Formula, Space group, Case, Theory, Result
Ni2TeCS2, "P21, monoclinic", -0.5% (001) biaxial strain, DFT (PBE), longest C–neighbour distance in the first coordination sphere 2.083 Å; ε_⊥ (normal to the (001) plane) 0.519 %
Hf2Zr2CN3, "Imm2, orthorhombic", -, DFT (PBEsol), longest C–neighbour distance in the first coordination sphere 2.277 Å
Ta3Nb3C2N4, "Cm, monoclinic", +2% (001) biaxial strain, DFT (PBEsol), longest C–neighbour distance in the first coordination sphere 2.260 Å; ε_⊥ (normal to the (001) plane) -1.419 %
SnSi5C2Ge4, "Cm, monoclinic", uniaxially strained by +1.6% along [100], DFT (PBE), longest C–neighbour distance in the first coordination sphere 2.269 Å; average lateral strain -0.409 %
Mo6C5, "C2/m, monoclinic", uniaxially strained by +2% along [100], DFT (PBEsol), longest C–neighbour distance in the first coordination sphere 2.206 Å; average lateral strain -0.513 %
Ti4AlSiC2, Pm, at 15 GPa, DFT (PBEsol), longest C–neighbour distance in the first coordination sphere 2.056 Å; ΔV/V_0 -7.821 %
Sn2CSe6, "C222, orthorhombic", 1.5 GPa, DFT (PBE), longest C–neighbour distance in the first coordination sphere 1.995 Å; ΔV/V_0 -6.136 %
GeSiCSn, Pmm2, at 4.5 GPa, DFT (PBEsol), longest C–neighbour distance in the first coordination sphere 1.883 Å; ΔV/V_0 -4.199 %
Si2CN4, "Aea2, orthorhombic", +3.6% (001) biaxial strain, DFT (PBE), longest C–neighbour distance in the first coordination sphere 1.227 Å; ε_⊥ (normal to the (001) plane) -1.988 %
Ti4CN3, "C2/m, monoclinic", +1.5% (001) biaxial strain, DFT (r2SCAN), longest C–neighbour distance in the first coordination sphere 2.143 Å; ε_⊥ (normal to the (001) plane) -0.757 %
ZrTa2W3C6, "Cm, monoclinic", uniaxially strained by -0.8% along [010], DFT (PBE), longest C–neighbour distance in the first coordination sphere 2.376 Å; average lateral strain 0.257 %
Ti8CN3, "P2/m, monoclinic", uniaxially strained by +3% along [010], DFT (r2SCAN), longest C–neighbour distance in the first coordination sphere 2.124 Å; average lateral strain -0.620 %
Zr2CSi, Pmmn, at 4.5 GPa, DFT (r2SCAN), longest C–neighbour distance in the first coordination sphere 2.559 Å; ΔV/V_0 -2.810 %
Hf2CN, "C2, monoclinic", +1.5% (001) biaxial strain, DFT (PBE), longest C–neighbour distance in the first coordination sphere 2.322 Å; ε_⊥ (normal to the (001) plane) -0.837 %
Ti5C2N3, "C2/m, monoclinic", +1.5% (001) biaxial strain, DFT (r2SCAN), longest C–neighbour distance in the first coordination sphere 2.166 Å; ε_⊥ (normal to the (001) plane) -0.702 %
SnSi5C6, "Cm, monoclinic", -3% (001) biaxial strain, DFT (PBE), longest C–neighbour distance in the first coordination sphere 2.115 Å; ε_⊥ (normal to the (001) plane) 0.769 %
Ti2Nb2CN3, "Pmmm, orthorhombic", uniaxially strained by -1% along [010], DFT (PBEsol), longest C–neighbour distance in the first coordination sphere 2.137 Å; average lateral strain 0.174 %
SnSi2CGe2, Imm2, -1% biaxial strain in the (001) plane, DFT (PBEsol), longest C–neighbour distance in the first coordination sphere 2.251 Å; ε_⊥ (normal to the (001) plane) 0.862 %
Nb2C, "Pnma, orthorhombic", +1.5% (001) biaxial strain, DFT (PBEsol), longest C–neighbour distance in the first coordination sphere 2.237 Å; ε_⊥ (normal to the (001) plane) -1.023 %
Ge3Si2C, "Imm2, orthorhombic", uniaxially strained by -1.5% along [001], DFT-LDA, longest C–neighbour distance in the first coordination sphere 1.870 Å; average lateral strain 0.455 %
Nb2CN, "Imm2, orthorhombic", +1% (001) biaxial strain, DFT (PBE), longest C–neighbour distance in the first coordination sphere 2.277 Å; ε_⊥ (normal to the (001) plane) -0.576 %
CHfSiO6, "P1, triclinic", +1% (100) biaxial strain, DFT (PBEsol), longest C–neighbour distance in the first coordination sphere 1.533 Å; ε_⊥ (normal to the (100) plane) -0.666 %
NbMoCN, "C2, monoclinic", -2% (001) biaxial strain, DFT (PBEsol), longest C–neighbour distance in the first coordination sphere 2.246 Å; ε_⊥ (normal to the (001) plane) 1.363 %
AgAlB4C4, "P2/m, monoclinic", uniaxially strained by +1% along [001], DFT (PBE), longest C–neighbour distance in the first coordination sphere 1.636 Å; average lateral strain -0.234 %
Ti4VCrC4, "C2/m, monoclinic", -3.6% (001) biaxial strain, DFT-LDA, longest C–neighbour distance in the first coordination sphere 2.032 Å; ε_⊥ (normal to the (001) plane) 1.884 %
TaMo3CN, "Cm, monoclinic", +0.75% (001) biaxial strain, DFT (r2SCAN), longest C–neighbour distance in the first coordination sphere 2.172 Å; ε_⊥ (normal to the (001) plane) -0.765 %
Ta4Ti3C7, "Cm, monoclinic", -1% (001) biaxial strain, DFT (PBEsol), longest C–neighbour distance in the first coordination sphere 2.225 Å; ε_⊥ (normal to the (001) plane) 0.594 %
Si5C3Ge2, "Imm2, orthorhombic", -, DFT (PBE), longest C–neighbour distance in the first coordination sphere 1.929 Å
monoclinic Na2CO3, -, uniaxially strained by +2% along [001], DFT (PBEsol), longest C–neighbour distance in the first coordination sphere 1.297 Å; average lateral strain -0.361 %
Ge3C2, "Cm, monoclinic", +1.5% (001) biaxial strain, DFT (PBE), longest C–neighbour distance in the first coordination sphere 2.420 Å; ε_⊥ (normal to the (001) plane) -1.142 %
TaNb3C2N2, "Cm, monoclinic", uniaxially strained by +2% along [010], DFT-LDA, longest C–neighbour distance in the first coordination sphere 2.158 Å; average lateral strain -0.826 %
SiC3, "Pmm2, orthorhombic", -, PBE+D3(BJ), longest C–neighbour distance in the first coordination sphere 1.684 Å